We ran RPBE//rev-vdW-DF2 on the surface reaction Al(C2H5)I2* → Al(C2H5)I* + I* on the Al-terminated γ-TiAl(110) surface and found that its intrinsic activation energy of the surface step, from the adsorbed reactant is 0.04 eV and its apparent activation barrier, referenced to the gas-phase reactant is -0.94 eV. We ran r2SCAN meta-GGA on a free-standing (0001) slab, 0.8 nm thick, of hexagonal MoP [P-6m2] (5 atomic planes, Mo termination on each side, ordered N adsorption on the top surface at 5.5 atoms nm⁻², [1-100] transport at 300 K) (remark: not checked against measurements; for the clean film: magnetic here, unlike the bulk, perhaps spuriously; for the clean film: functionals differ widely on its moments) and found that its ballistic conductance normalised by that of the bare film for the same transport direction is 0.567. We ran r2SCAN on r2SCAN+rVV10 geometries on a surface Ni atom (bonded to 6 Al and 4 Ni, and to Si and I of the adsorbate; 0.1 Å above the adsorbate-free surface's top heavy atom) beside reacted SiI4 (split into Si (on Al and Ni) and 4 × I (on Al and Ni)) on bare NiAl(110) surface (surface coverage 1.08 nm⁻²) (remark: other products may be lower) and found that its initial-state Bader charge of Ni (no core hole) is -1.29 e and its final-state Bader charge of Ni, including the core-hole charge is -0.52 e. We ran DD-PBE0 on HSE06 geometries on the silicon vacancy (V_Si) in zircon (O4SiZr) (charge -3, spin 1/2, about Cs symmetry, nucleus: Zr with 8 O at 1.98 to 2.41 Å, 2.15 Å from the atom with the most spin) (remark: this charge is never the stable one; the isotropic part lacks core polarization) and found that its b(⁹¹Zr) (axial hf coupling, A∥ = a + 2b) is -1.92 MHz. When As_Ru at the (10-11) CTB in hexagonal Ru [P63/mmc] is calculated with RPBE on r2SCAN geometries (remark: not checked against measurements), the E_seg at the tighter in-plane site of the fault, negative for binding is -0.757 eV. When gaseous GeMe3(NSi2H6) (name: (disilylamino)trimethylgermane) is calculated with ωB97M-V//ωB97X-D3(BJ), the ΔE_relax (cation, neutral geometry → cation geometry) is -0.51 eV. We ran r2SCAN + T-matrix and Boltzmann transport on yttrium on the hafnium site (Y_Hf) in m-HfO2 (N_defect = 1e20 cm^-3, charge state -1, free-carrier scattering omitted) (remark: this method missed its lab check on dopants that give free carriers; the host's anharmonic force constants fit less well than usual) and found that its average defect scattering rate of 1.5 THz phonons from mass contrast alone is 0.29 ns⁻¹, its average defect scattering rate of 2 THz phonons from mass contrast alone is 0.95 ns⁻¹, its average defect scattering rate of 3 THz phonons from mass contrast alone is 6.5 ns⁻¹, its average defect scattering rate of 4 THz phonons from mass contrast alone is 26 ns⁻¹, its average defect scattering rate of 6 THz phonons from mass contrast alone is 39 ns⁻¹ and its average defect scattering rate of 8 THz phonons from mass contrast alone is 49 ns⁻¹. When the recoil ejection of GeCl from the surface of (100)-oriented Si0.5Ge0.5 (2×1 surface reconstruction, termination of 1 Cl/dimer atom) (kick along the outward normal to the group GeCl as a whole, which has 2 Ge-Ge and 1 Ge-Si bonds to the surface and whose Ge lies 2.05 Å below the highest atom, 1.22 nm² cell at 0 K) is calculated with r2SCAN molecular dynamics (remark: not checked against measurements), the outward translational energy of desorbed GeCl (estimated, 7.011 eV recoil) is 0.23 eV and the outward translational energy of desorbed GeCl (estimated, 7.397 eV recoil) is 0.74 eV.